Computed values

| compound | symmetry | case | functional | remark | result |
|---|---|---|---|---|---|
| iridium | Fm-3m | silicon diffusing by the vacancy mechanism, on Ir's site, paired with a vacancy of Ir | PBEsol on r²SCAN geometries | not checked against measurements | migration barrier (in all three dimensions) 1.89 eV; top of the highest hop in which the guest moves (above the lowest guest-vacancy pair) 0.20 eV; solute-vacancy binding energy (positive if they attract) 0.13 eV |
| osmium monosilicide | Pm-3m | Os-Si divacancy | DFT (r2SCAN) | this method missed its lab check on diffusion in compounds; a lower path may exist; uses lower magnetic states in which it wasn't relaxed | migration barrier 2.70 eV; activation energy of diffusion, formation plus migration (stoichiometric crystal at 300 °C) 4.71 eV |
| Y vacancy on Al/Y-terminated C15 Al2Y(110) | - | ideal cut, lowest-energy termination | RPBE | the same calculation in r2SCAN missed its lab check on pure metals' adatoms; this ideal face wouldn't be stable in equilibrium | migration barrier (along [-110]) 0.72 eV; activation energy of diffusion, formation plus migration (along [-110], stoichiometric crystal at 300 °C) 1.06 eV |
| alpha-quartz germanium dioxide | - | B_i migration, path: the lowest for long-range travel, charge +1 | DFT (PBEsol) | not checked against measurements | migration barrier 2.64 eV; migration volume (positive if pressure raises the barrier) -4.2 Å³; slope of the migration barrier with tensile biaxial strain in the (001) plane 54 meV/%; slope of the migration barrier with tensile strain under uniaxial stress along [100] (minimum over orientations) 7 meV/%; slope of the migration barrier with tensile strain under uniaxial stress along [100] (maximum over orientations) 35 meV/% |
| pentamolybdenum trisilicide | I4/mcm | V_Si | DFT (r2SCAN) | this method missed its lab check on diffusion in compounds | migration barrier (along c) 0.98 eV; activation energy of diffusion, formation plus migration (along c, stoichiometric crystal at 300 °C) 2.51 eV |
| surface V_Ti on TiSi(110) (FeB prototype, Si/Ti termination) | - | ideal cut | DFT (PBEsol) | the same calculation in r2SCAN missed its lab check on pure metals' adatoms; a lower path may exist; uses lower magnetic states in which it wasn't relaxed; another, rearranged cut of this plane is lower; this ideal face wouldn't be stable in equilibrium | migration barrier (along [001]) 2.69 eV; activation energy of diffusion, formation plus migration (along [001], stoichiometric crystal at 300 °C) 3.05 eV; migration barrier (across [001]) 3.67 eV; activation energy of diffusion, formation plus migration (across [001], stoichiometric crystal at 300 °C) 4.03 eV |
| titanium carbide | Fm-3m | Mg_i migration | RPBE on r²SCAN geometries | not checked against measurements | migration barrier (in all three dimensions) 2.38 eV; solution energy at the highest saddle (against bulk Mg) 9.41 eV; energy of the true interstitial above the lowest form, where it takes a host atom's site 1.22 eV; migration barrier as a true interstitial, never resting on a host atom's site 1.16 eV |
| Ta2C | P-3m1 | Ru migration by the interstitial mechanism | RPBE on r²SCAN geometries | not checked against measurements; a lower, disordered structure isn't counted | migration barrier (within the (001) plane) 2.34 eV; migration barrier (in all three dimensions) 3.00 eV; solution energy at the highest saddle (against bulk Ru) 8.56 eV |